First-principles data

Ti4Co5Al (space group #123) was studied in r2SCAN, where its Ti 3d partial density of states at the Fermi level per eV per Ti atom equals 0.67, its Co 3d partial density of states at the Fermi level per eV per Co atom equals 0.22 and its Al 3p partial density of states at the Fermi level per eV per Al atom equals 0.20.